compound & symmetry & case & method & calculated density [g/cm³] \\
\hline
Zn23GeMo8N32 & P1 & NSP calculation & r2SCANh & 5.96 \\